DFT results

r2SCAN predicts that CuBSSe (space group Cc) (biaxial ε∥ = -0.8%, (100) plane) has a 50th-percentile optical transition energy of 5.424 eV, an E_strain of 1.537 meV atom⁻¹ and a ⟨σ∥⟩ (tension positive) of -1.925 GPa.
PBEsol predicts that calcium hydride fluoride (CaHF) (space group P4/nmm) has a 50th-percentile optical transition energy of 8.466 eV and an E − E(F-43m ordering) of -6.204 meV atom⁻¹.
r2SCAN predicts that Cd3ZnS4 (space group R-3m) has a 50th-percentile optical transition energy of 5.057 eV.
r2SCAN gives LaYbH2O4 (space group Pm) (remark: 4f levels left out) a 50th-percentile optical transition energy of 10.26 eV.